DFT results

DFT (r2SCAN) predicts that Rb$_4$RuH$_6$ (space group R$\bar{3}$c, #167) has an ab-plane effective electron mass of 0.62 m0 and an electron effective mass along [001] of 0.46 m0.